With PET-OMat-S (machine-learned potential), we obtain for orthorhombic Sn$_2$ScSrSi$_2$ (space group #38) (under biaxial strain of -1% in the (001) plane) a strain energy of 1.506 meV/atom and a mean in-plane normal stress in the tension-positive convention of -1.008 GPa.

With DFT (LDA), we obtain for WMoS3Te (space group P3m1) (-4.5% biaxial strain in the (0001) plane, other dimensions held) a strain energy of 74.25 meV/atom and a mean in-plane normal stress in the tension-positive convention of -15.42 GPa.

With Stillinger-Weber (force field), we obtain for CdHgS2 (space group R3m) (+1% uniaxial strain along [11-20], other dimensions held) a strain energy of 0.879 meV/atom and a uniaxial normal stress (compression negative) of 1.104 GPa.

Calculations on orthorhombic Pb$_2$MgSe$_2$Te (space group #44) (under biaxial strain of -0.75% in the (010) plane) with DFT (PBEsol) yield a strain energy of 1.481 meV/atom and a mean in-plane normal stress in the tension-positive convention of -1.137 GPa.

With Tersoff (force field), we obtain for hexagonal ordered Si$_{0.5}$Ge$_{0.5}$ (space group #186) (-4.5% equibiaxial strain in (11$\bar{2}$0), other strain components zero) a strain energy of 62.65 meV/atom and a mean in-plane normal stress in the tension-positive convention of -11.52 GPa.

Calculations on tetragonal NiCo$_3$Si$_8$ (space group #139) (+2% equibiaxial strain in (001), other strain components zero) with PET-OMat-S (machine-learned potential) yield a strain energy of 8.942 meV/atom and a mean in-plane normal stress in the tension-positive convention of 5.316 GPa.

With r²SCAN+D3(BJ), we obtain for a 2D form of Bi$_2$Te$_2$Se (in-plane ε$_{xx}$ = ε$_{yy}$ = +2.4%) a strain energy of 8.237 meV/atom and an average in-plane stress (tensile positive) of 1.822 N/m.

Calculations on trigonal Al$_2$Ta$_3$Ti$_3$C$_4$ (space group #156) (under biaxial strain of +0.5% in the (10$\bar{1}$0) plane) with MACE-MPA-0 (machine-learned potential) yield a strain energy of 0.811 meV/atom and a mean in-plane normal stress in the tension-positive convention of 2.010 GPa.

Calculations on w-boron nitride ([0001] axis strained uniaxially by +3%) with PBE+D3(BJ) yield a strain energy of 15.87 meV/atom and a uniaxial normal stress (compression negative) of 27.77 GPa.

Calculations on trigonal ordered In$_{0.25}$Ga$_{0.75}$N (space group #156) (under biaxial strain of +0.5% in the (0001) plane) with GFN1-xTB (tight binding) yield a strain energy of 0.424 meV/atom and a mean in-plane normal stress in the tension-positive convention of 0.936 GPa.

Calculations on hexagonal Nb$_5$N$_6$ (space group #193) (under biaxial strain of -1.5% in the (11$\bar{2}$0) plane) with PET-OMat-S (machine-learned potential) yield a strain energy of 8.370 meV/atom and a mean in-plane normal stress in the tension-positive convention of -7.990 GPa.

With PET-OMat-S (machine-learned potential), we obtain for WP2 (space group C2/m) (+2.25% shear strain between [010] and [001]) a strain energy of 1.777 meV/atom and a σ$_{shear}$ of 1.807 GPa.

Calculations on tetragonal PbZrBa$_2$O$_6$ (space group #123) (under biaxial strain of +1.2% in the (001) plane) with DFT (PBEsol) yield a strain energy of 4.048 meV/atom and a mean in-plane normal stress in the tension-positive convention of 3.471 GPa.

Calculations on tetragonal VTiHfN$_3$ (space group #107) (under biaxial strain of +2.4% in the (001) plane) with MACE-MPA-0 (machine-learned potential) yield a strain energy of 17.41 meV/atom and a mean in-plane normal stress in the tension-positive convention of 10.57 GPa.

With DFT (r2SCAN), we obtain for trigonal AlGaInP$_3$ (space group #156) (+2% equibiaxial strain in (0001), other strain components zero) a strain energy of 10.36 meV/atom and a mean in-plane normal stress in the tension-positive convention of 3.589 GPa.

With GFN1-xTB (tight binding), we obtain for zinc blende indium arsenide (+2% equibiaxial strain in (001), other strain components zero) a strain energy of 7.385 meV/atom and a mean in-plane normal stress in the tension-positive convention of 1.999 GPa.